r²SCAN predicts that Ba3Mn3O7 (Cc) has a B_0 of 86 GPa.
r²SCAN predicts that Ba3Bi2 (Pnma) has an ε_∞ (r2SCAN) of 10.07.
r²SCAN predicts that Ti20CrAl11 (P4/mmm, No. 123) has a density ρ of 4.13 g/cc, an atomization energy per atom of 4.58 eV atom⁻¹ and a DOS at E_F of 0.757 per eV per atom.
r²SCAN predicts that PtAlNbO6 (P312, No. 149) has a magnetic moment per atom of 0.00 Bohr magnetons per atom.
r²SCAN+U predicts that the (11-1) surface of Mo2OF4 (Cc, No. 9) has a surface energy per unit area of 0.87 J m⁻².
r²SCAN gives ScMo2N3 (P63/mmc, No. 194) a mean atomic volume of 10.3 Å³ per atom.
r²SCAN predicts that Gd2IrO5 (P21/c, No. 14) (remark: the magnetic order is undecided) has a highest magnetic moment on any atom of 6.84 μB, a magnetic polarization J of 0.12 T, an abs(P(E_F)) of 100 % and an energy change from FM to the most stable non-FM ordering of -3 meV per magnetic atom.
r²SCAN+rVV10 gives LaY4BiO10 (P-1, No. 2) (treated as non-magnetic) a ΔH_f of -3.26 eV atom⁻¹.
r²SCAN gives the (001) surface of Sr2RhO5 (Pna21, No. 33) a surface energy per unit area of 0.62 J m⁻².
r²SCAN predicts that CaBi2SnO8 (C2/m, No. 12) has a ΔH_f of -1.55 eV atom⁻¹.
r²SCAN predicts that Cr3Be3C (Fd-3m, No. 227) has a shear modulus μ of 156 GPa and a Young's modulus (Y) of 354 GPa.
r²SCAN+rVV10 gives Zn3HfS5 (P3m1, No. 156) a mean atomic volume of 20.5 Å³ per atom.
r²SCAN predicts that V5Mn4Al2Si (P-3m1, No. 164) has a highest magnetic moment on any atom of 2.79 μB, a magnetic polarization J of 0.68 T and an abs(P(E_F)) of 21 %.
r²SCAN predicts that PdGeTeO6 (P312, No. 149) has a highest magnetic moment on any atom of 1.36 μB, a magnetic polarization J of 0.00 T and an energy change from FM to the most stable non-FM ordering of -42 meV per magnetic atom.
HSEsol gives Cs3W2Br9 (P63/mmc, No. 194) a ΔH_f of -1.18 eV atom⁻¹.
r²SCAN+rVV10 gives Ti3NbAs5 (Cc) a magnetic moment per atom of 0.00 Bohr magnetons per atom.
r²SCAN gives aluminium phosphate (AlPO4) (P2, No. 3) a magnetic moment per atom of 0.00 Bohr magnetons per atom.
r²SCAN+rVV10 predicts that Mg3O2Se (Imm2, No. 44) has a ΔH_f of -2.43 eV atom⁻¹.
HSE06 predicts that TeS7 (P212121) has a calculated min. direct gap of 2.73 eV.
PBEsol gives CoRhGe (Pnma, No. 62) a B_0 of 214 GPa.
r²SCAN+rVV10 gives CoTiW2S6 (P3m1, No. 156) a highest magnetic moment on any atom of 1.41 μB, a magnetic polarization J of 0.00 T, an abs(P(E_F)) of 0.00 % and an energy change from FM to the most stable non-FM ordering of -58 meV per magnetic atom.
r²SCAN predicts that NiSiN2 (Pna21, No. 33) has a calculated E_gap of 1.14 eV.
r²SCAN predicts that the (111) surface of GeSi2H (P-1, No. 2) has a surface energy per unit area of 0.97 J m⁻².
r²SCAN+rVV10 predicts that Na2HgGe (P63/mmc) has a mean atomic volume of 23.1 Å³ per atom.
PBE0 gives Sr5Ca2Hf7(BO3)14 (R-3, No. 148) a magnetic moment per atom of 0.00 Bohr magnetons per atom.
r²SCAN predicts that Zn3RuO5 (P63/mmc, No. 194) has a calculated E_gap of 0.00 eV.
r²SCAN predicts that Ag4RuO5 (P2/c, No. 13) has a mean atomic volume of 14.0 Å³ per atom.
r²SCAN predicts that Cu3Zn3In (P21/m, No. 11) has a density ρ of 8.27 g/cc, an energy relative to competing phases of 23 meV atom⁻¹, an atomization energy per atom of 2.73 eV atom⁻¹ and a DOS at E_F of 0.26 per eV per atom.
r²SCAN predicts that InZr3N5 (P-1, No. 2) has a ΔH_f of -1.37 eV atom⁻¹.
r²SCAN+U+rVV10 gives FePdSbO5 (P21/c, No. 14) a highest magnetic moment on any atom of 3.87 μB, a magnetic polarization J of 0.00 T and an energy change from FM to the most stable non-FM ordering of -53.9 meV per magnetic atom.
r²SCAN predicts that Fe7Al (C2/m) has a shear modulus μ of 89 GPa and a Young's modulus (Y) of 226 GPa.
r²SCAN+rVV10 predicts that Sr2ScO3Cl (C2/m, No. 12) has a density ρ of 4.35 g/cc, an energy relative to competing phases of 67 meV atom⁻¹ and an atomization energy per atom of 5.89 eV atom⁻¹.